First-principles data

transition-state theory on RPBE with PBEsol's prefactor gives a single Sb adatom at a close-packed step of Nb(110) (remark: the same calculation in r2SCAN+rVV10 missed its lab check on barriers; the slab's magnetism may be an artefact; the prefactor is assumed, and may be tenfold off) a rate per path of descending the step by exchange (25 °C) of 1.4 s⁻¹, a rate per path of descending the step by exchange (100 °C) of 370 s⁻¹, a rate per path of descending the step by exchange (250 °C) of 220000 s⁻¹ and a rate per path of descending the step by exchange (400 °C) of 7.6e+06 s⁻¹.

HSE06 band edges on the r²SCAN+rVV10 line-up predicts that a shorted capacitor of polar (Pca21) Hf0.5Zr0.5O2 (111) between Ru(0001) electrodes (6 cation planes thick, ordered alloy, hcp Ru strained to fit the film, abrupt single-domain model, polarization counted from cubic fluorite, with W in place of the metal of the electrode's first plane at its top interface, polarized toward the top interface) (remark: this method missed its lab check; the film became distorted at an interface) has an electron barrier (interface that the polarization points away from) of 2.17 eV, an electron barrier (interface that the polarization points toward) of 1.67 eV, a hole barrier (interface that the polarization points away from) of 3.57 eV and a hole barrier (interface that the polarization points toward) of 4.08 eV.

binary-encounter-Bethe (BEB) theory on Hartree-Fock orbitals with an ωB97M-V threshold gives gaseous Sc(OAc)3 (name: tris(acetato)scandium) (remark: not checked against measurements) an electron-impact ionization rate coefficient (Maxwellian electrons, kT = 2 eV) of 2.2e-16 m³/s, an electron-impact ionization rate coefficient (Maxwellian electrons, kT = 3 eV) of 2.3e-15 m³/s, an electron-impact ionization rate coefficient (Maxwellian electrons, kT = 5 eV) of 1.9e-14 m³/s and an electron-impact ionization rate coefficient (Maxwellian electrons, kT = 10 eV) of 1.2e-13 m³/s.

PBEsol on HSE06 geometries gives N on O's site next to Sr on Hf's site in HfZrO4 (space group Pc) (polar orthorhombic phase, Hf and Zr in alternate (001) planes, charge 0, spin 1/2, on the O site with 2 Hf and 1 Zr at a mean 2.11 Å, about C1 symmetry) a net spin on all the Hf atoms of 0.01 electrons, a net spin on all the N atoms of 0.67 electrons, a net spin on all the O atoms of 0.31 electrons, a net spin on all the Sr atoms of 0.00 electrons and a net spin on all the Zr atoms of 0.00 electrons.

LC-ωPBE-D3(BJ)/SMD//B3LYP-D4 gives the aqueous cleavage of the Sn-O bond of SnF3-OSi(OH)3 (a cluster model of a silicate of Sn) by H3PO4 (3 further explicit waters, etchant at 1 mol/L, a path on which the metal first binds the new group) (remark: this method missed its lab check; the change with temperature is unreliable; the metal has fewer neighbors than in many solids, so may react far more easily than its film; the metal may hold too few waters; ωB97M-V's barriers on metals are below measured ones; forms with a further bridge, which can be much lower, were left out) a log10 of the Eyring rate per bond in s⁻¹ (80 °C, 1 mol/L of etchant) of 3.1 and a log10 of the Eyring rate per bond in s⁻¹ (160 °C, 1 mol/L of etchant) of 4.8.

r²SCAN gives an O atom (bonded to 2 Ga and 1 Zn; 3.05 Å from the defect) at interstitial H (charge -1; as H on metal; nearest metals Zn at 1.6 Å, Zn at 1.7 Å, Zn at 2.7 Å, Zn at 2.9 Å and Zn at 3.0 Å) in amorphous Ga-Zn oxide (Ga:Zn = 1:5) (remark: such values missed their lab check; a learned potential made the glass; usually not the lowest form at this charge; includes a lasting rearrangement of the glass) a quadrupole coupling C_Q of ¹⁷O of 5.69 MHz and a field-gradient asymmetry η of 0.82.

HSE predicts that a tantalum-for-aluminum substitution in luzonite Ga₃AlAs₄ (an ordered alloy) (remark: a charge may not be stable) has a highest stable charge of 2 e.

r²SCAN gives a Ga atom (bonded to 5 O; 3.19 Å from the defect) at interstitial H (charge -1; as H on metal; nearest metals Zn at 1.6 Å, Ga at 1.8 Å, Ga at 2.9 Å, Zn at 3.1 Å and Zn at 3.2 Å) in amorphous Ga-Zn oxide (Ga:Zn = 2:1) (remark: such values missed their lab check; a learned potential made the glass; usually not the lowest form at this charge) a quadrupole coupling C_Q of ⁷¹Ga of -15.0 MHz and a field-gradient asymmetry η of 0.56.

RPBE on r²SCAN+rVV10 geometries gives a short-circuited Mo(110)/wurtzite Al₀.₆₇Sc₀.₃₃N(0001)/Mo(110) capacitor (8 cation planes thick, ordered alloy with zigzag chains of the rarer cation, bcc Mo strained to fit the film, abrupt single-domain model, with 1/3 N removed and 1/3 O added for each outermost cation at its top interface, polarized toward the top interface) (remark: not checked against measurements) a shift of the top interface's electron barrier from the stoichiometric interface's of -0.53 eV.

HSE06 on r²SCAN geometries gives GaN (P63mc) at a doping level of 1.2×10²¹ cm⁻³ (2.78% substitution of N by Sn) (periodic array of neutral dopants, at the undoped r2SCAN lattice, no spin-orbit coupling) (remark: not checked against measurements) a magnetic moment per dopant of 1 μB, a magnetic moment on Sn of 0.32 μB and a magnetic moment on Sn's neighbors of 0.17 μB.

r²SCAN ΔSCF on r²SCAN+rVV10 geometries predicts that a Cl atom (in Cl2OW; bonded to W, and to Al of the surface) of reacted WOCl4 (split into Cl2OW (on Al and O) and 2 × Cl (on Al)) on bare α-Al₂O₃ (0001) substrate (coverage 0.73 per nm²) (remark: not checked against measurements; other products may be lower) has a core-level Cl 2p3/2 binding-energy shift (relative to Cl bonded to W in gaseous WOCl4) of -1.00 eV, an initial-state part of the Cl 2p3/2 shift (relative to Cl bonded to W in gaseous WOCl4) of -0.53 eV and a final-state (screening) part of the Cl 2p3/2 shift (relative to Cl bonded to W in gaseous WOCl4) of -0.47 eV.

transition-state theory on r²SCAN+rVV10 gives a lone Mn adatom on 1.5% biaxially compressed Ir(111) (remark: not checked against measurements; only a scale, as the barrier is under 3 kT) a rate per path of hopping in the easiest direction (400 °C) of 1.4e+11 s⁻¹.

r²SCAN+rVV10 predicts that RuO₄ on rutile-phase SnO₂(110) bearing 4.7 singly coordinated OH and 4.7 bridging OH per nm² (coverage 0.78 per nm², intact) has a shortest hydrogen bond (O-H···O, from the surface's H to the acceptor) of 2.23 Å and a largest change in Ru-O bond length on adsorption of 0.004 Å.

RPBE//rev-vdW-DF2 predicts that the reaction Si3H8* → SiH3SiHSiH3* + H* on Si-terminated PtSi(011) (axes b < a < c) precovered with 4.4 PF3 per nm² (1.58 nm² cell) (remark: the layer has a lower arrangement that the search missed; the search may have missed a lower arrangement of the layer) has an energy of the transition state relative to the gas-phase reactant of 1.36 eV and an energy of the transition state less that on the clean surface, both relative to the gas of 0.88 eV.

r²SCAN predicts that a phosphorus-for-silicon substitution neighboring a phosphorus-for-silicon substitution in α-quartz SiO₂ (space group #154) (net spin 1 μB at charge +1 and 0 μB at charge 0) (remark: one charge is never the lowest (negative U); such values missed their lab check) has a relaxation energy (charge +1, from the geometry of charge 0) of 1.90 eV and a relaxation energy (charge 0, from the geometry of charge +1) of 2.31 eV.

rev-vdW-DF2//r²SCAN+rVV10 gives the reaction Zn* + 2 F* + 2 Si(CH3)3(OCH3)(g) → Zn(OCH3)2(g) + 2 SiF(CH3)3(g) at the added Zn atom (originally bonded to 5 F) on ZnF₂(110) plus one ZnF₂ unit (1.65 nm² cell) (remark: r2SCAN+rVV10 missed its lab check on which materials etch) an overall reaction energy per atom removed of 1.49 eV.

LAK on r²SCAN geometries gives an In atom (bonded to 5 O; 3.04 Å from the defect) at interstitial H (charge +1; as a hydroxyl; nearest metals In at 2.6 Å, In at 2.7 Å, In at 3.0 Å, In at 3.1 Å and In at 3.1 Å) in indium zinc oxide (amorphous, 2 In per 1 Zn) (remark: such values missed their lab check, which had only other elements; a learned potential made the glass; includes a lasting rearrangement of the glass) a quadrupole coupling C_Q of ¹¹⁵In of 172 MHz.

ωB97X-D3(BJ) gives the gas-phase reaction Ru(C2H5)Cp(CO)2 + Si(OH)3(Si(OH)3) → Ru(Si(OH)3)(C2H5)(CO)2 + Si(OH)3(cyclo[CHCHCHCHCH]) (second reactant: a molecular model of an oxygen vacancy, which is an Si-Si bond; surface modeled: silica) a Ru-C distance (reacting bond in the first reactant) of 2.25 Å, a Ru-C Mayer bond order (reacting bond in the first reactant) of 1.82, a Hirshfeld charge on the Ru in the first reactant of 0.33 e, a Si-Si distance (reacting bond in the second reactant) of 2.32 Å, a Si-Si Mayer bond order (reacting bond in the second reactant) of 0.88 and a Hirshfeld charge on the Si at the reaction site in the second reactant of 0.42 e.

r²SCAN+rVV10 predicts that wurtzite AlN alloyed with Si at 8.33% of the metal sites and C at 8.33% of the non-metal sites (stress-free, one quasi-random Al44Si4C4N44 cell, uniform polarization reversal through the layered hexagonal structure) (remark: not checked against measurements) has a switching barrier of 273.3 meV per formula unit, an energy of the reversed state relative to the start, with the dopants left in place of 17.1 meV per formula unit and a spontaneous polarization (half the charge switched along c) of 138.3 μC/cm².

rev-vdW-DF2 predicts that the band of the C-H stretch of CH3 bonded to two Mo and Pt (the 2nd highest in wavenumber of 3 such; one mode per cell) at the reacting site after the step Pt(MeCp)Me3 → Pt(MeCp)Me2* + Me* on clean Mo(110) (1.1 nm² cell) (remark: other bonds also changed, which the equation doesn't show; the product may have lower forms) has a mean length of the stretching bonds of 1.114 Å.

PBEsol on r²SCAN geometries predicts that a rhodium interstitial defect in hexagonal Ta₂AlC (space group #194) (remark: not checked against measurements) has a solution energy (against bulk Rh) of 0.33 eV.

r²SCAN on r²SCAN+rVV10 geometries predicts that a surface Zn atom (bonded to 3 O, and to N of the adsorbate; 1.3 Å below the adsorbate-free surface's top heavy atom) beside intact adsorbed HNMe2 on hydroxylated wurtzite ZnO(0001), with 5.6 bridging OH per nm² (coverage 0.92 per nm²) (remark: the slab has an unscreened polarization field; a bond of the surface opens) has a Bader charge of Zn (ground state) of 1.25 e and a Bader charge of Zn (with the core hole, counting its charge) of 1.84 e.

LAK on r²SCAN geometries predicts that an O atom (bonded to 2 In and 2 Zn at 1.93 to 2.21 Å) in amorphous In-Ga-Zn oxide (In:Ga:Zn = 5:1:6) (defect-free, quenched sample 5) (remark: such values missed their lab check; a learned potential made the glass) has a quadrupole coupling C_Q of ¹⁷O of 1.25 MHz.

r²SCAN on r²SCAN+rVV10 geometries gives one triplet O2 molecule in non-crystalline Al₃O₃N (at one cell's lowest site, centred 2.18 Å from the nearest atom of the undisturbed glass, closest contact O to Al 2.16 Å) (remark: not checked against measurements; a learned potential made the glass; the search can miss sites where the gas takes an electron or reacts; the gas is partly an ion, which semilocal DFT favours; another electronic state may be lower) a solution energy (from the free gas, negative if bound) of 1.42 eV.